DFT results

TiNi3Al4 (I4/mmm), (100) surface, 9.7 Å film | r2SCAN meta-GGA | total magnetic moment per atom: 0.22 μB per atom
GaRuCrV(110) (No. 216), 4.2 Å thick film | SCAN+rVV10 (remark: doubtful) | total magnetic moment per atom: 0.54 μB per atom
Cd3MnMg4S4Te4 (No. 8) | HSE06 hybrid DFT | total magnetic moment per atom: 0.31 μB per atom
ZrCo2P2 (I4/mmm), (100) surface, 3.7 Å film | HSE06 hybrid DFT | total magnetic moment per atom: 0.62 μB per atom
NiRh2Cs2S4(110) (No. 69), 5.1 Å thick film | r2SCAN meta-GGA | total magnetic moment per atom: 0.22 μB per atom
Ag3MnS4(100) (No. 121), 14.0 Å thick film | DFT (PBEsol) | total magnetic moment per atom: 0.25 μB per atom
Pt2CoSc (No. 123) | r2SCAN meta-GGA | total magnetic moment per atom: 0.43 μB per atom
manganese disilicide(001) (No. 139), 7.3 Å thick film | r2SCAN meta-GGA | total magnetic moment per atom: 0.82 μB per atom
Ni2Pt4Fe3(100) (No. 12), 7.8 Å thick film | r2SCAN meta-GGA | total magnetic moment per atom: 1.45 μB per atom
AlPtCoIr(110) (No. 99), 5.9 Å thick film | HISS | total magnetic moment per atom: 0.68 μB per atom
CoRh2W(100) (No. 40), 8.5 Å thick film | BEEF-vdW | total magnetic moment per atom: 0.25 μB per atom
Ni2PdCo4 (No. 8) | DFT (PBEsol) | total magnetic moment per atom: 1.18 μB per atom
NiCo3(100) (No. 139), 3.5 Å thick film | DFT (PBEsol) | total magnetic moment per atom: 1.55 μB per atom
CrTl2AgCl6(010) (No. 12), 13.8 Å thick film | DFT (PBEsol) | total magnetic moment per atom: 0.30 μB per atom
HgGd, (110) thin film, approximately 13 Å thick, with Lu on the outermost Gd sites | DFT (PBEsol) | total magnetic moment per atom: 2.23 μB per atom
Ru2BaO8 (No. 12) | HSE06 hybrid DFT | total magnetic moment per atom: 0.18 μB per atom
iridium tetrafluoride(100) (No. 43), 9.4 Å thick film | DFT (PBEsol) (remark: doubtful) | total magnetic moment per atom: 0.40 μB per atom
scheelite europium vanadate(001), 8.5 Å thick film | HSE06 hybrid DFT | total magnetic moment per atom: 1.00 μB per atom
PdNiCu2 (R-3m) | r2SCAN meta-GGA | total magnetic moment per atom: 0.10 μB per atom
Pt5Cr(110) (No. 123), 5.7 Å thick film | MS1 (remark: doubtful: the cells may differ in a second way, such as a distortion that only some of them made, so their differences needn't come from the stated change) | total magnetic moment per atom: 0.40 μB per atom
InNi8(100) (No. 139), 7.6 Å thick film | DFT (PBEsol) | total magnetic moment per atom: 0.47 μB per atom
GaMn2ZrHf3Sb2 (No. 38) | HSE06 hybrid DFT (remark: not the ground state) | total magnetic moment per atom: 0.78 μB per atom
Pt4NiCu5 (C2/m), (110) surface, 10.9 Å film | r2SCAN meta-GGA | total magnetic moment per atom: 0.13 μB per atom
Mn2CaNP(100) (No. 63), 7.1 Å thick film | HSE06 hybrid DFT | total magnetic moment per atom: 1.60 μB per atom